Calculated properties

According to r2SCAN meta-GGA, wolframite-type scandium niobate in P2/c has a V/N of 12 Å3/atom.

At the r2SCAN+U level, GeV2O6 in P-1 shows a V/N of 10 Å3/atom.

According to r2SCAN meta-GGA, Sc16PdCu32Ga15 in Im-3m has a net magnetic moment μ of 0.0 μB per atom.

At the HSE06 hybrid DFT level, CdSiAsP in Cc shows a formation energy per atom of -0.2 eV atom⁻¹.

At the r2SCAN+rVV10 level, NdGaSb2 in I-42d (remark: 4f levels left out) shows a calculated bandgap energy of 0.0 eV.

At the HSE06 hybrid DFT level, Zn3TeS2 in Cc shows a calculated bandgap energy of 2.5 eV.

According to r2SCAN meta-GGA, TiTa4Re11 in Pm-3m has a V/N of 15 Å3/atom.

At the r2SCAN+rVV10 level, Ag2BeSnSe4 in I-4 shows a calculated bandgap energy of 0.9 eV.

According to r2SCAN+rVV10, against HSE06's band edges, Tl at the Cd position in MgCd3S4 in P-43m has a donor level below the CBM of 1.01 eV and a deepest defect level measured from the nearest band edge of 1.01 eV.

At the r2SCAN meta-GGA level, NiHf2N2 in P-3m1 shows a calculated density of 10.33 g/cm^3, a formation energy with respect to competing phases of 532 meV per atom, an E_coh of 6.42 eV atom⁻¹ and a density of states at the Fermi level of 0.32 per eV per atom.

At the r2SCAN meta-GGA level, As in dilute solid solution in WC-type niobium nitride shows an E_sol(As_N) of 2.78 eV, an enthalpy of solution of As substituting for N at the solubility limit of 3.87 eV and a volume change per As atom substituting for N of 13.8 Å^3.

At the HSE06 hybrid DFT level, Na2MgTe2 in Ibam shows a calculated bandgap energy of 2.9 eV.

At the r2SCAN meta-GGA level, BaIn6 in I4/mmm (slab: large) (remark: −0.69 eV and −0.79 eV on other faces) shows a r2SCAN-calculated oxygen adsorption energy ΔE_O of 0.19 eV.

At the r2SCAN meta-GGA level, the (01-12) surface of Ca3Au4 in R-3 shows a γ_surf of 0.8 J m-2.

At the a fit to the RPA's screening (on r2SCAN's bands) level, SrZn2As2 in P-3m1 shows an inverse screening length of 1.24 Å⁻¹.

At the r2SCAN+U level, ScV2O6 in P21/m shows a maximum local magnetic moment of 0.72 Bohr magnetons, a magnetisation μ_0M of 0.10 T and an energy advantage of parallel spin alignment over the best alternative arrangement of 79 meV per magnetic atom.